Ta on Hf's site next to interstitial H in monoclinic HfO2 (P21/c) (charge -1, C1 symmetry) was studied in RPBE at r2SCAN's lattice, where its bond length H-Ta (at the defect) equals 1.810 Å.